r2SCAN meta-GGA predicts that the Mössbauer hyperfine parameters of 119Sn in tetragonal NiSn4 (No. 123) has an isomer shift against CaSnO3 or SnO2 (Sn) of 2.27 mm/s, a quadrupole splitting (Sn) of -0.62 mm/s, a field gradient Vzz (Sn) of 7.15 ×10²¹ V/m² and a field gradient's asymmetry (Sn) of 0.57.
r2SCAN meta-GGA predicts that rhombohedral sodium hexanitritorhodate(III) (No. 166) has a shear modulus of 17.9 GPa, a Young's modulus of 46.3 GPa, a Poisson ratio of 0.29, a density of 2.77 g/cm³, a hydrostatic bulk modulus of 37.1 GPa and a universal anisotropy index of 0.77.
HSE06 hybrid DFT predicts that triclinic Na4CoO4 (No. 2) has a sizes of the largest moments within atomic spheres (Co) of 3.08 μB and a sizes of the largest moments within atomic spheres (O) of 0.38 μB.
r²SCAN+U predicts that orthorhombic Mg14NiCrO16 (No. 47) has a nearest neighbours (Ni–O) of 2.05 Å, a nearest neighbours (Mg–O) of 2.06 Å and a nearest neighbours (Cr–O) of 2.08 Å.